Computed values

r2SCAN-L gives WCoPt (Imm2) (remark: doubtful: it includes the strain energy of another functional's geometry) a formation energy from the elements of -0.07 eV/atom.

PBEsol gives tetragonal Au18HfMn2Ta3 (I4mm) a formation energy from the elements of 0.09 eV/atom.